Computed values

With r2SCAN+rVV10, we obtain for the reaction [CHO2]* + MoO2Cl2 → Cl* + [CHO2]MoO2Cl at a full inhibitor layer of HCOOH (bound by HCOOH + OH* → CHO2* + H2O; 4.1 per nm²) on amorphous SiO2 with 4.1 OH per nm² (1.45 nm² cell) (remark: not checked against measurements; an unconfirmed saddle; one patch of a glass that a learned potential made; the slab has a lower form) a transition-state level, with the zero of energy at the separated reactants of 0.81 eV and an activation energy from the adsorbed state of 1.77 eV.